Calculated properties

crystal; symmetry; system; theory; remark; result
InGaZnO₄; P2/m; Ag dopant on a Ga site, with its cations ordered, in its lowest form at each charge; DD-r2SCAN; not checked against measurements; "charge-state +1 relaxation volume, Fermi level pinned to the valence band edge 9.4 Å³; relaxation volume in charge state +1 with the Fermi level at the conduction band minimum 13.1 Å³"
gas-phase DI channel e⁻ + SO₂F → 2e⁻ + SOF⁺ + O; -; -; CCSD(T)//ωB97X-D3(BJ); not checked against measurements; thermodynamic threshold energy at 0 K 13.33 eV
dipolar dissociation (DD) channel e⁻ + CH₂FCN → H⁻ + [CHFCN]⁺ + e⁻ (gas phase); -; parent molecule: fluoroacetonitrile; ωB97M-V//ωB97X-D3(BJ); not checked against measurements; thermodynamic threshold energy at 0 K 12.92 eV
gas-phase dissociative electron attachment e⁻ + In(allyl)2 → In(allyl)⁻ + allyl; -; -; r2SCAN-D4//ωB97X-D3(BJ); not checked against measurements; thermodynamic threshold energy at 0 K -0.10 eV
first intermediate in the aqueous cleavage of the Si-Si bond of Si(SiH3)2(OH)-SiH3 (a cluster model of silicon) by F⁻; -; "2 further explicit waters, etchant at 1 mol/L, associative path; at this point: adduct"; ωB97M-V/SMD//B3LYP-D4; -; "Wiberg index of the scissile Si–Si bond to the leaving group 0.95; intrinsic atomic orbital (IAO) charge on the Si center 0.56 e; charge of the departing Si atom in the intrinsic atomic orbital basis 0.37 e; Wiberg bond order (WBO) of the new silicon–fluorine bond 0.23"
interstitial O in amorphous In-Ga-Zn oxide (In:Ga:Zn = 10:1:1); -; at a site where it rests at charge 0 as a peroxide ion, with O bonded to In at 2.12 Å, Ga at 2.15 Å, and O bonded to In at 2.17 Å, In at 2.18 Å; HSE06 (relaxed in HSE06); "a learned potential made the glass; not checked against measurements, and a related check on crystals missed; one site in one model; a lower form of another sort isn't counted"; "E_CBM - E(0/-) 0.33 eV; E_CBM - E(-/2-) 1.00 eV; E(0/-) - E_VBM 1.78 eV; E(-/2-) - E_VBM 1.12 eV"
outward diffusion of H at the Rh(111) surface; -; 1.8 H atoms/nm², from its most stable site 2.15 to 4.3 Å deep to that up to 2.15 Å deep; rev-vdW-DF2; -; "overall activation energy (no ZPE) 0.47 eV; zero-point energy correction to the barrier 0.09 eV; preexponential factor A at 300 °C 6e+12 s⁻¹"
cyclo[C(CH₂CH₃)(SiH₂)CHCHCHCH] adsorbed on δ-phase Ni₂Si(100) with Ni termination (axes b < a < c); -; -; rev-vdW-DF2; -; "nearest-neighbour Si_ads–Ni_surf distance 2.28 Å; shortest silicon-silicon bond from adsorbate to surface 2.81 Å; nearest-neighbour H_ads–Ni_surf distance 1.65 Å; nearest-neighbour C_ads–Ni_surf distance 2.08 Å; longest C–C bond in the adsorbed species 1.57 Å; C–Si bond length in the adsorbate 1.94 Å"
SiGe (F-43m) at a substitutional P doping level of 3.7×10²⁰ cm⁻³ (Ge-site dopant fraction x = 1.56%); -; ordered alloy, periodic array of neutral dopants, at the undoped r2SCAN lattice, no spin-orbit coupling; TASK on r2SCAN geometries; not checked against measurements; dopant scattering strength for electrons 0.04 eV from the band edge at scattering vector 0.57 Å⁻¹, as rms matrix element times cell volume 14 eV Å³
5-coordinate surface site on α-AlF₃(011̄2); -; reaction AlCl2* + F* + HCl(g) → AlCl3* + HF(g) at a top Al atom (originally bonded to 5 F), 1.92 nm² cell; r2SCAN+rVV10; "not checked against measurements; a state may be metastable"; ligand-uptake reaction energy 1.75 eV
gas-phase reaction Ge(NH2)(NMe2)3 → Ge(NH2)(NMe2)2 + NMe2; -; -; a collision-limit estimate on CCSD(T)//PBE0-D3(BJ); not checked against measurements; "log10(k∞,max/s⁻¹) at 200 °C -14.4; log10(k∞,max/s⁻¹) at 300 °C -8.3; log10(k∞,max/s⁻¹) at 400 °C -4.0"
amorphous In-Ga-Zn oxide (In:Ga:Zn = 3:1:2); -; "Ga atom (bonded to 4 O; 3.41 Å from the defect) at interstitial H (charge -1; as a hydroxyl; nearest metals In at 2.7 Å, In at 2.8 Å, In at 2.8 Å, Ga at 2.9 Å and Zn at 3.3 Å)"; LAK on r2SCAN geometries; "such values missed their lab check; a learned potential made the glass; it may ionize in a larger cell; metals trap two of the electrons, and in HSE06 such forms are almost never as stable as charge +1"; C_Q(⁷¹Ga) -12.2 MHz
gaseous (bis(trimethylsilyl)amido)diethylindium (InEt2(hmds)); -; "C atom (bonded to 2 H, C and In; one of 2 alike), isolated molecule"; HSE06 ΔSCF on r2SCAN+rVV10 geometries; its lab check passed, but lacked some of these elements; "C 1s binding energy (referenced to the vacuum level, calibrated to one measured line) 289.50 eV; XPS chemical shift of C 1s vs. C bonded to 4 H in CH₄(g) -1.34 eV"
electron-induced breakup of a free Sc(OH) molecule into atomic scandium, the OH⁺ cation and 2 outgoing electrons; -; -; r2SCAN-D4//ωB97X-D3(BJ); not checked against measurements; thermodynamic threshold energy at 0 K 18.12 eV
bare Ir(111); -; "surface Ir atom (bonded to 9 Ir, and to F of the adsorbate; level with the adsorbate-free surface's top heavy atom; one of 2 alike) beside the adsorbed product of the step WF5* → WF4* + F* (earlier: WF6 dissociates at its bond to F), coverage 0.98 per nm²"; RPBE ΔSCF on r2SCAN+rVV10 geometries; "its lab check passed, but had no case like this; the product may have lower forms"; "Ir 4f7/2 XPS peak position on a Fermi-referenced binding-energy scale calibrated with one measured line 60.92 eV; iridium 4f7/2 core-electron binding energy shift (ΔCEBE) from the same level in the substrate 0.11 eV"
amorphous SiO₂ with 4.1×10¹⁴ OH/cm²; -; octylphosphonic acid adsorbed, 2.90 nm² cell; transition-state theory on optB88-vdW//r2SCAN+rVV10; "not checked against measurements; one patch of a glass that a learned potential made; the slab has a lower form"; "Arrhenius parameter Ea of molecular desorption at 250 °C 1.94 eV; log10 of the rate constant for non-dissociative desorption in s⁻¹ at 150 °C -1.9; log10 of the rate constant for non-dissociative desorption in s⁻¹ at 250 °C 2.5; log10 of the rate constant for non-dissociative desorption in s⁻¹ at 350 °C 5.5; log10 of the rate constant for non-dissociative desorption in s⁻¹ at 450 °C 7.7"
monoclinic HfO₂; P2₁/c; Cu dopant on a Hf site, net spin 1 μB at charge 0 and 2 μB at charge -1, in a metastable form at charge 0; r2SCAN meta-GGA; "the same atoms are lower as another defect; may be a broken-symmetry spin state; the spin is unsure; the host also self-traps holes; from an extrapolated curve; such barriers missed their lab check, and real ones can be far lower"; "classical barrier for hole capture at charge state -1 (configuration-coordinate diagram) 0.12 eV; hole capture barrier from Marcus theory (initial charge state -1) 0.15 eV"
(111)-oriented CoSi₂ with a bare surface ending in the atomic planes Si, Co, Si; -; "surface Si atom (bonded to 3 Co and 2 Si, and to O of the adsorbate; level with the adsorbate-free surface's top heavy atom) beside intact adsorbed acetylacetone (enol), coverage 0.91 per nm²"; PBEsol ΔSCF on r2SCAN+rVV10 geometries; its lab check passed, but had no case like this; "Si 2p3/2 XPS peak position on a Fermi-referenced binding-energy scale calibrated with one measured line 99.84 eV; silicon 2p3/2 core-electron binding energy shift (ΔCEBE) from the same level in the substrate 0.26 eV"
C; Fd3̄m; in uniaxial strain normal to (111), lateral lattice held; RPBE; not checked against measurements; "ideal strength under uniaxial strain (first maximum of the true stress) 79.1 GPa; engineering strain corresponding to the ideal tensile strength 12.8 %"
zincblende AlAs; -; Bi dopant on an Al site; r2SCAN with HSE06 band edges; spin-orbit coupling matters here, and is left out; "E(2+/+) - E_VBM 0.47 eV; E_CBM - E(2+/+) 1.62 eV; E(+/0) - E_VBM 1.07 eV; E_CBM - E(+/0) 1.02 eV"
formation of MoO(NH₂)(OH)I₂ from MoO₂I₂ and NH₃ via gas-phase addition; -; -; PBE0-D3(BJ)//ωB97X-D3(BJ); not checked against measurements; activation enthalpy ΔH‡ at 298 K for the singlet pathway from isolated reactants 84.7 kJ mol⁻¹
gaseous BCl3(NCMe); -; name: (acetonitrile)trichloroboron; ωB97X-D3(BJ); -; "net Hirshfeld charge on the B atom 0.10 e; Hirshfeld charge q(Cl) per atom -0.16 e; Hirshfeld charge on the acetonitrile ligand 0.39 e"
In-Zn-O in the amorphous phase (In:Zn at. ratio 1:1); -; Zn atom (bonded to 4 O at 1.96 to 2.07 Å), defect-free, quenched sample 3; LAK on r2SCAN geometries; "such values missed their lab check; a learned potential made the glass"; ⁶⁷Zn C_Q 17.9 MHz
beta-Ga2O3; C2/m; In on Ga's site, octahedral Ga site, neutral, 1e20 defects/cm³, averaged over directions; HSE06 (partly with r2SCAN force constants) + T-matrix and Boltzmann transport; the same calculation in r2SCAN missed its lab check; "200 K lattice thermal conductivity 24.1 W/m·K; 400 K lattice thermal conductivity 11.0 W/m·K; 600 K lattice thermal conductivity 7.27 W/m·K"
surface reaction CH₃CH(CH₃)NHCCH_ads → CH₃CH(CH₃)NCCH_ads + H_ads on CoSi(100), Co/Si termination; -; -; optB88-vdW//rev-vdW-DF2; not checked against measurements; reaction energy with each species adsorbed separately 0.07 eV
wurtzite AlN with B on 8.33% of the cation sites; -; (0001) film at 0% biaxial strain, one quasi-random Al44B4N48 cell, uniform polarization reversal through the layered hexagonal structure; r2SCAN meta-GGA; "the same calculation in r2SCAN+rVV10 missed its lab check; real films switch at far lower fields"; "forward intrinsic coercive field (maximum-slope estimate from the switching path) 36.3 MV/cm; ideal coercive field from the steepest point of the switching energy profile, backward 36.7 MV/cm"
B_Se defect in a free-standing InSe monolayer; -; -; HSE06 hybrid DFT; -; "q at EF = E_VBM + Eg/2 0.00 e; highest accessible stable charge state q 1 e; stable charge state, min. -1 e"
Si(100)-(2×1), with one H on each dimer atom; -; "reaction [C4H9O3P]H* + MoO2Cl2 → [C4H9O3P]MoO2Cl* + HCl at a full inhibitor layer of butylphosphonic acid (bound by BuPO3H2 + H* → PC4H10O3* + H2; 5.1 per nm²), 1.18 nm² cell, gas at 10 Pa"; transition-state theory on rev-vdW-DF2//r2SCAN+rVV10; "not checked against measurements; from a constrained structure, not a true saddle; the products lie above the transition state; with estimated vibrations"; "Arrhenius activation energy of the reaction from the adsorbed state at 400 °C 1.53 eV; log k (base 10, k in s⁻¹) for the surface reaction from the adsorbed state at 400 °C 0.8; decadic logarithm of the reaction probability per incident molecule at 400 °C -14.8"
Ru(CH3C(CH)C(CH2)CH3) adsorbed on Ru(0001); -; -; rev-vdW-DF2; -; "net QTAIM charge on the adsorbate -0.39 e; ΔWF on adsorption, 1.02 nm² per adsorbate -0.92 eV; highest adsorbate normal-mode frequency (harmonic approximation) 3087 cm-1"
third transition state in the aqueous cleavage of the B-O bond of B(OH)2-OSi(OH)3 (a cluster model of borosilicate glass) by H3PO4 with H3O⁺; -; "3 further explicit waters, etchant at 1 mol/L, its parts already together, associative path; at this point: B-O breaks"; ωB97M-V/SMD//B3LYP-D4; -; "Wiberg bond order between the central B and the leaving O 0.34; intrinsic atomic orbital (IAO) charge on the B center 0.91 e; charge of the departing O atom in the intrinsic atomic orbital basis -0.81 e"
clean TiN(100) slab; -; "O atom (bonded to H and C; donating an H bond to N) of intact adsorbed EtCOOH, coverage 0.86 per nm²"; RPBE ΔSCF on r2SCAN+rVV10 geometries; "not checked against measurements; at best metastable, as a reacted form is lower; the hole is probably overscreened in this small cell"; core-level O 1s binding-energy shift (relative to O bonded to H and C in gaseous EtCOOH, after adding the adsorbate-free surface's work function) -3.61 eV
Al-doped wurtzite ZnO with Al on 8.33% of cation sites and charge-compensating vacancies on 4.17% of cation sites; -; stress-free, one quasi-random Zn42Al4O48 cell; r2SCAN+rVV10; not checked against measurements; "ε⊥^S (static, E ⊥ c) 8.42; κ33 (static, fixed strain) 9.46"